PBEsol on r2SCAN geometries gives In migration by the vacancy mechanism in RuAl (Pm-3m) (on Ru's site, paired with a vacancy of Ru) (remark: not checked against measurements) a solute–vacancy binding energy (positive = attractive) of 0.22 eV.
RPBE//rev-vdW-DF2 predicts that dissociation of adsorbed MoO(OH)Cl₂ into MoO₂Cl₂* and H* on Si-terminated Mo₅Si₃(110) (remark: a bond is so stretched that an adsorbate may be little more than its pieces) has a transition-state energy relative to the adsorbed reactant of 1.44 eV.